Computed values

Formula & Space group & Case & Functional & Remark & Result \\
\hline
CdSb$_2$ (01$\bar{1}$1) surface & P$\bar{3}$m1, No. 164 & - & r2SCAN+D4 & - & electron work function 4.29 eV \\
Pb$_2$YSbO$_6$ & C2/c, No. 15 & - & r²SCAN & - & magnetic moment 0.00 μB/atom \\
wurtz-kesterite Li$_2$ZnSnS$_4$ & - & - & r²SCAN & - & shear elastic modulus 20 GPa; modulus of elasticity in tension 52 GPa \\
HfMoSi & Pnma, No. 62 & - & vdW-DF-cx & - & ρ$_{calc}$ 10.29 g cm⁻³; energy above the convex hull of competing phases -57 meV atom⁻¹; total density of states (TDOS) at E$_F$ 0.44 per eV per atom \\
Y$_2$ZrO$_5$ & P2$_1$/c, No. 14 & temperature: 300 & Boltzmann equation in r2SCAN & - & κ$_l$,avg at room temperature (r²SCAN) 1.75 W/(m K); lattice thermal conductivity along the least conductive direction at room temperature (BTE, r2SCAN) 1.42 W/(m K); lattice thermal conductivity anisotropy ratio κ$_{max}$/κ$_{min}$ at room temperature (BTE, r2SCAN) 1.50; mean relative phonon linewidth at room temperature (BTE, r2SCAN) 6.98 %; relative coherence contribution to the lattice thermal conductivity at room temperature (BTE, r2SCAN) 46.37 % \\
BaRe2O8·H2O & P-1 & - & r2SCANh, of the electrons alone, at long wavelengths & - & birefringence Δn 0.030; refractive index n 1.656 \\
Mg2Cd2TeSe3 & C2 & - & r2SCAN+rVV10 & - & calculated band gap 1.97 eV \\
AgCu$_6$VMo$_5$O$_{24}$ & P1, No. 1 & - & r2SCAN+U with independent particles and r2SCAN+U's gap, where absorption reaches 1 per μm & - & photon energy at which the absorption coefficient reaches 1 μm⁻¹ 0.68 eV \\
Ca2CoTaO6 & P21/m, monoclinic & - & r²SCAN & - & largest atom-resolved magnetic moment 2.88 μB; magnetization 0.00 T; FM stabilisation energy against the most favourable competing order -171 meV per magnetic atom \\
Sc$_3$InS$_6$ & C2, No. 5 & temperature: 300 & r²SCAN & - & c-axis κ$_{lat}$ at room temperature from first-principles Boltzmann transport (r²SCAN) 2.40 W/(m K) \\
ordered Mg$_{1.5}$Zn$_{0.5}$Au & P$\bar{3}$m1, No. 164 & - & r²SCAN & - & K$_0$ 78 GPa \\
Na$_4$Ba$_3$P$_4$ & Immm, No. 71 & - & Kwant, on bands from HSE06 with spin-orbit coupling & or less, for an indirect gap, without phonons & peak forward tunneling current density -6 log₁₀ of A/cm² \\
TiV$_2$C & P4/nmm, No. 129 & start: r²SCAN & G0W0 from r2SCAN & - & excited-electron lifetime at 2 eV from one-shot GW 5.7 fs; inelastic mean free path (IMFP) of 2 eV electrons from G₀W₀ 1.3 nm; τ$_h$ at 2 eV (G₀W₀) 3.6 fs; hole λ$_{inel}$ (2 eV, G₀W₀) 0.9 nm; inelastic mean free path (IMFP) of 5 eV electrons from G₀W₀ 0.4 nm \\
HfBi & Cmcm, No. 63 & - & vdW-DF3-opt2 & - & V/N 24.4 A^3/atom \\
Mg$_3$Ga$_2$Se$_6$ & R3, No. 146 & - & r2SCAN+U & - & shear elastic modulus 17 GPa; modulus of elasticity in tension 45 GPa \\
YZr$_3$N$_4$ & Pm$\bar{3}$m, No. 221 & - & phonons alone in r2SCAN, at 300 K & - & electron mean free path λ at room temperature (r2SCAN, with any SOC correction) 5.4 nm; r2SCAN electron-phonon resistivity at room temperature, SOC-corrected where applicable 16.88 μΩ cm \\
GeSbSe & Pnna & - & HSE06+D3 & - & magnetic moment 0.00 μB/atom \\
Ni$_3$Sb$_2$Te$_2$ & Cm, No. 8 & - & r2SCAN+rVV10, from the Fermi surface & - & average unscreened plasma frequency 4.31 eV \\
UTi$_3$Tc$_4$ & Pmmm, No. 47 & - & r²SCAN & - & largest atom-resolved magnetic moment 0.66 μB; magnetization 0.00 T; Fermi-level spin polarization magnitude 0.00 %; FM stabilisation energy against the most favourable competing order -4 meV per magnetic atom \\
Ta3Ni2Si & Fd-3m & - & r²SCAN & - & formation energy -0.43 eV per atom \\
GaSb & - & start: HSE06 & G0W0 from HSE06 (with r2SCAN's spin-orbit coupling added) & - & minimum direct G0W0 band gap with spin-orbit coupling (HSE06 starting point) 0.72 eV; minimum direct gap minus fundamental gap (G0W0 on HSE06, with spin-orbit coupling) 0.00 eV \\
ordered Ge$_{0.1875}$Si$_{0.8125}$ (101) surface & P1, No. 1 & - & r²SCAN & may be polar & surface energy γ 1.56 J/m^2 \\
MgFeGe$_2$O$_6$ & C2/c, No. 15 & - & r2SCAN+U & without LO-TO splitting & highest phonon wavenumber at q = 0 (without LO–TO splitting) 834 cm⁻¹ \\
TaNb$_2$Al & Cmmm, No. 65 & - & r²SCAN & - & K$_0$ 166 GPa \\
double perovskite Ca$_2$ScNbO$_6$ & - & temperature: 300 & Boltzmann equation in r2SCAN & - & average κ$_L$ at room temperature (BTE, r2SCAN) 5.00 W/(m K); smallest principal value of the lattice thermal conductivity tensor at room temperature calculated with the r²SCAN functional 4.74 W/(m K); lattice thermal conductivity anisotropy ratio κ$_{max}$/κ$_{min}$ at room temperature (BTE, r2SCAN) 1.11; mean relative phonon linewidth at room temperature (BTE, r2SCAN) 2.37 %; relative coherence contribution to the lattice thermal conductivity at room temperature (BTE, r2SCAN) 14.39 % \\
Al$_2$GeTe & I$\bar{4}$2d, No. 122 & temperature: 300, mass of: Al, mass: 69.7 & Boltzmann equation in r2SCAN, with Al's mass set to 69.7 & - & Tr(κ$_{ph}$)/3 at room temperature from the phonon Boltzmann equation at the r2SCAN level, with one atomic species assigned a different mass 13.52 W/(m K); lattice thermal conductivity along the most conductive direction at room temperature (BTE, r2SCAN, atomic mass of one element changed) 13.67 W/(m K); smallest principal component of the lattice thermal conductivity tensor at room temperature from the Boltzmann transport equation with r²SCAN and a modified mass for one element 13.21 W/(m K); r2SCAN-BTE phonon thermal conductivity anisotropy factor (highest/lowest direction) at room temperature after changing the atomic mass of one element 1.04; κ$_{lat}$ (avg., isotopically pure, 300 K, r2SCAN-BTE, mass of one element modified) 13.87 W/(m K); mean phonon Γ/ω at room temperature (r2SCAN BTE, atomic mass of one species altered) 0.77 % \\
ScZrRu$_2$ & Fm$\bar{3}$m, No. 225 & - & r²SCAN & - & average interband ε$_2$ from 800 to 2500 nm 18.0; spectrally averaged (700–1350 nm) volume-normalised absorption of a small nanosphere in water 6.6 μm² per μm³; spectrally averaged (400–700 nm) volume-normalised absorption of a small nanosphere in water 11.7 μm² per μm³ \\
Ca$_3$Cu$_3$Ga$_8$ & Immm, No. 71 & - & r²SCAN & - & formation energy -0.42 eV per atom \\
Mn$_2$CrSbO$_6$ & R3, No. 146 & double counting: following, bands: r2scan, kelvin: 600, wavelength: 633 & r2SCAN+DMFT at 600 K with no U on the anions, paramagnetic, at long wavelengths & - & static electronic refractive index (DFT+DMFT) 2.13 \\
Mg$_4$NiIn & Immm, No. 71 & - & r²SCAN & - & V/N 20.1 A^3/atom \\
La3CuSnSe7 & P63, hexagonal & - & r2SCAN+rVV10, calibrated & - & tin-119 chemical isomer shift 1.59 mm/s \\
MnFe$_4$Ga & P3m1, No. 156 & - & r²SCAN & - & formation energy 0.01 eV per atom \\